Computed values

With rev-vdW-DF2, we obtain for TaNb2Al (space group P4/mmm, No. 123) (remark: doubtful: it includes the strain energy of another functional's geometry) an E_form of -0.1 eV per atom. Calculations on InGa2NAs2 (space group Imm2, No. 44) with DFT-PBEsol yield an E_form of -0.1 eV per atom. Calculations on Ag2In2STe2Se (space group C2) with DFT (LDA) (remark: doubtful: it includes the strain energy of another functional's geometry) yield an E_form of -0.3 eV per atom. With PET-OMat-S (machine-learned potential), we obtain for Ba2Ir2Al7In (space group P2/m, No. 10) an E_form of -0.5 eV per atom. With hybrid DFT (HSE06), we obtain for Ti4Nb4Rh (space group I4/mmm, No. 139) (remark: doubtful: it includes the strain energy of another functional's geometry) an E_form of -0.2 eV per atom. With TM, we obtain for Pd4CuAgSn8 (space group C2/m, No. 12) (remark: doubtful: it includes the strain energy of another functional's geometry) an E_form of -0.4 eV per atom. Calculations on In6P2As3Sb (space group P2/m, No. 10) with PET-MAD-S 1.6 (machine-learned potential) yield an E_form of -0.1 eV per atom. Calculations on MgV4AlC2 (space group P-6m2) with r2SCAN+D3(BJ) yield an E_form of -0.5 eV per atom. Calculations on CaRhBi (space group Pnma, No. 62) with DFT-PBEsol yield an E_form of -0.6 eV per atom. With DFT-PBEsol, we obtain for RhCo2Ni (space group P4mm, No. 99) an E_form of 0.1 eV per atom. Calculations on Sc6Sb5Te (space group C2/m, No. 12) with DFT-PBEsol yield an E_form of -1.0 eV per atom. With SevenNet-l3i5 (machine-learned potential), we obtain for Hf2Zr4PtAu3Ni2Al6 (space group Cm, No. 8) an E_form of -0.7 eV per atom. With DFT-PBEsol, we obtain for Sc3ZrO6 (space group P21/m, No. 11) an E_form of -3.5 eV per atom. With MACE-MPA-0 (machine-learned potential), we obtain for Zn4AlIn3N4O4 (space group P1) an E_form of -0.9 eV per atom. Calculations on a sheet of In4S3Se3 (space group Pm) (1 layer) with r2SCAN+D3(BJ) yield an E_form of -0.7 eV per atom. With MACE-MPA-0 (machine-learned potential), we obtain for La3IrNi2Sn3 (space group P-62m) an E_form of -0.7 eV per atom. Calculations on Ag6BiAsO8 (space group R3, No. 146) with WC (remark: doubtful: it includes the strain energy of another functional's geometry) yield an E_form of -0.4 eV per atom. Calculations on Ba2SrSnO (space group P4/mmm, No. 123) with DFT (r2SCAN) yield an E_form of -1.6 eV per atom. With DFT (r2SCAN), we obtain for MgAg2GeTe4 (space group I-42m, No. 121) an E_form of -0.3 eV per atom. Calculations on Ge3Si2C (space group P3m1, No. 156) with DFT-PBEsol yield an E_form of 0.4 eV per atom. With DFT-PBEsol, we obtain for Ta2Ni3Zn (space group P63/mmc, No. 194) an E_form of -0.2 eV per atom. Calculations on an ultrathin sheet of TiS2 (titanium disulfide) (space group P63mc, No. 186) (1L nanosheet) with DFT (LDA) (remark: doubtful: it includes the strain energy of another functional's geometry) yield an E_form of -1.4 eV per atom. Calculations on VZn5Pt3 (space group Imm2, No. 44) with MACE-MPA-0 (machine-learned potential) yield an E_form of -0.4 eV per atom. With DFT (r2SCAN), we obtain for Fe2PtNi (space group I4/mmm, No. 139) an E_form of -0.2 eV per atom. Calculations on Sc4Co6InGa (space group P-3m1) with DFT-PBEsol yield an E_form of -0.4 eV per atom. Calculations on Rb2WClI4Br (space group I4mm, No. 107) with mBEEF yield an E_form of -1.0 eV per atom. Calculations on Sn3SiGe2N8 (space group Cm, No. 8) with DFT-PBEsol (remark: doubtful: two programs disagree under PBEsol) yield an E_form of -0.1 eV per atom. With r2SCAN+rVV10, we obtain for La2NiPtO6 (space group P21/c, No. 14) (remark: doubtful: it includes the strain energy of another functional's geometry) an E_form of -2.4 eV per atom. With optPBE-vdW, we obtain for ScAg8Zn2 (space group C2/m, No. 12) (remark: doubtful: it includes the strain energy of another functional's geometry) an E_form of -0.1 eV per atom. With rev-vdW-DF2, we obtain for PtPdS4 (space group C2/m, No. 12) an E_form of -0.4 eV per atom. With SevenNet-0+D3(BJ) (machine-learned potential), we obtain for AlGaNb2O8 (space group Cm, No. 8) an E_form of -2.5 eV per atom. With mBEEF, we obtain for Rh2Cu5 (space group C2/c, No. 15) (remark: doubtful: it includes the strain energy of another functional's geometry) an E_form of 0.1 eV per atom.